## breakdown of Ir(CH2CHCH2)(CO)2 already adsorbed on iridium (100) into Ir(CO)2* and CH2CHCH2*
optB88-vdW//rev-vdW-DF2 results
remark: this method puts whole depositions too far uphill
reaction energy (each species adsorbed separately): -0.36 eV

## GaN(000-1) with co-adsorbed H on surrounding sites, reaction SiH3* + H* → SiH4(g) (recombinative desorption) at two neighbouring top atoms (N-SiH3 and N-H), H on three top atoms in four, 1.05 nm² cell
HSE06-D3(BJ)//r2SCAN+rVV10 results
remark: not checked against measurements
reaction energy (to the separated products): 5.66 eV

## CH3CH2OH* → CH3CH2O* + H* over Mo(110) carrying 1.1 PhMe/nm², 1.75 nm² cell
RPBE//rev-vdW-DF2 results
remark: not checked against measurements
reaction energy (each species adsorbed separately): -1.33 eV

## the reaction ZrCp2* + H* → Zr(Cp)* + CpH* on Al-terminated D023-ZrAl3(110)
RPBE//rev-vdW-DF2 results
remark: this method puts whole depositions too far uphill
reaction energy (each species adsorbed separately): -0.59 eV

## cyclo[C(CO)CHCHCHCH]* fragmentation to cyclo[CCHCHCHCH]* + CO* on the (100) surface of rhodium
rev-vdW-DF2 results
remark: not checked against measurements
reaction energy (each species adsorbed separately): -0.12 eV

## the reaction HCOOH* → HCOO* + H* on Ru(0001) precovered with 5.9 CH3 per nm², 1.02 nm² cell
optB88-vdW//rev-vdW-DF2 results
remark: not checked against measurements
reaction energy (each species adsorbed separately): -1.37 eV

## amorphous SiO_x (x = 1.75) in a supercell of composition Si40O70, reaction Si-O + HCl → Si-Cl + H-O of one molecule with one Si-O bond, mean over 3 typical bonds
r2SCAN on r2SCAN+rVV10 geometries results
remark: the same calculation in r2SCAN+rVV10 missed its lab check on reaction energies; the glass is a bond-switching model
reaction energy (from the free gas and the empty glass, negative if favourable): 1.29 eV

## the reaction Si3H8* + F* → SiH3SiH2SiH2* + HF* on Si/Ti-terminated Ti5Si3(0001)
RPBE//rev-vdW-DF2 results
remark: not checked against measurements; the program warned about an electronic state; an adsorbate has partly split
reaction energy (each species adsorbed separately): 1.53 eV